compound	system	functional	remark	Ns↑ − Ns↓ in the atom's PAW sphere [electrons]	spin-up minus spin-down p occupancy of the atom's PAW sphere [electrons]
amorphous InGaZnO4 of low density (5.53 g/cm³)	O atom (neighbours Ga at 1.88 Å (which has 4 O), Zn at 1.89 Å (3 O), Zn at 2.07 Å (5 O); 2.48 Å from the defect) with the most spin in its sphere at interstitial H (charge 0; as H on metal; nearest metals Zn at 1.7 Å, Zn at 1.8 Å, Ga at 3.1 Å, Zn at 3.4 Å and Ga at 3.6 Å)	LAK on r²SCAN geometries	a learned potential made the glass; the structure isn't a minimum in HSE06; this form is never the stable one in HSE06	0.006	0.250
In-Ga-Zn oxide (amorphous, 1:2:1 metal atomic ratio)	O atom (neighbours Zn at 1.95 Å (which has 4 O), Zn at 1.97 Å (5 O), In at 2.11 Å (5 O), Zn at 2.13 Å (4 O); 2.52 Å from the defect) at interstitial H (charge 0; as unbonded H; nearest metals Zn at 2.3 Å, Ga at 2.5 Å, Zn at 2.7 Å, Ga at 2.7 Å and In at 2.7 Å)	LAK on r²SCAN geometries	a learned potential made the glass; this form is never the stable one in HSE06	0.002	0.041